Calculated properties

* WTa (C2/m): DFT (r2SCAN) nearest neighbours (W–W) 2.75 Å, nearest neighbours (Ta–W) 2.76 Å
* RaK₆Br₈ (Fm3̄m): r2SCAN+SOC valence spin splitting 0.00 meV, valence spin splitting coefficient α 0.00 eV Å, conduction spin splitting 0.00 meV, conduction spin splitting coefficient α 0.00 eV Å
* C₁₂H₈N₂O₉P₂VZn₂ (P1̄): r2SCAN+rVV10 effective density of valence states at 300 K 1.3e+21 per cm³, distance to the next valence band of its spin 0.00 eV, distance to the valence top of the other spin 1.44 eV
* PaBr₃ (P1̄): r2SCAN+rVV10 nearest neighbours (Pa–Br) 2.85 Å
* Ca5GeSb2 (Pnma): r2SCAN+rVV10 theoretical band gap 0.51 eV
* SnAg₃Sr₃ (C2/m): DFT (r2SCAN) formation energy -0.37 eV/atom
* Ba2CaPt2 (Immm): DFT (r2SCAN) mean Bader basin volume (Ba) 30.6 Å³, mean Bader basin volume (Ca) 17.5 Å³, mean Bader basin volume (Pt) 38.1 Å³
* MoCrO₄ (I4₁md): r2SCAN+U effective density of valence states at 300 K 5.5e+19 per cm³, distance to the next valence band of its spin 0.33 eV, distance to the valence top of the other spin 1.20 eV
* ordered K₀.₂₅Li₀.₇₅CuF₃ (C2/m): DFT (r2SCAN) electron mass (along b) 6.0 m_e, electron mass (at 12° from c) 11 m_e, electron mass (at 12° from the normal to the bc plane) 14 m_e
* SrCuS₂O₈ (P1̄): hybrid DFT (HSE06) sizes of the largest moments within atomic spheres (Cu) 0.81 μB
* PuAgTlS₃ (Cmcm): r2SCAN shifted to the HSE06 gap refractive index at 589 nm (along a) 2.44, refractive index at 589 nm (along b) 2.80, refractive index at 589 nm (along c) 2.31
* La3RhGa3Sn2 (P-62m): DFT (r2SCAN) elastic constant (C11) 85.2 GPa, elastic constant (C12) 46.7 GPa, elastic constant (C13) 44.7 GPa, elastic constant (C33) 130 GPa, elastic constant (C44) 54.9 GPa
* SnV4O12 (C2): GW (G₀W₀@r2SCAN) theoretical least direct gap 4.95 eV, quasiparticle weight at valence top 0.72, quasiparticle weight at conduction bottom 0.75, theoretical band gap with spin-orbit coupling 4.88 eV, theoretical least direct gap with spin-orbit coupling 4.94 eV
* C₆H₉N₅Pd (P1̄): r2SCAN+rVV10 shifted to the HSE06 gap refractive index at 589 nm (at 6° from a) 1.60, refractive index at 589 nm (at 29° from b) 1.85, refractive index at 589 nm (at 15° from c) 1.96
* K₂Mg(H₂P₂O₇)₂·2H₂O (P1̄): DFT (r2SCAN) electrons per atom (filled shells, K 3p) 6.0, band centre from the valence band top (filled shells, K 3p) -10.69 eV, electrons per atom (filled shells, H 1s) 0.4, band centre from the valence band top (filled shells, H 1s) -6.70 eV, electrons per atom (filled shells, P 3p) 1.1, band centre from the valence band top (filled shells, P 3p) -5.07 eV
* Ga₂La₄O₉ cuspidine: DFT (r2SCAN) bulk modulus 116 GPa